Simulation summary

Mg2Be3SSe4 (space group R3m) by PET-OMat-S (machine-learned potential) => mean atomic volume 20.3 Å³/atom
Sc2TaNbO8 (space group Pnc2, orthorhombic), at 12 GPa by MACE-MPA-0 (machine-learned potential) => mean atomic volume 11.2 Å³/atom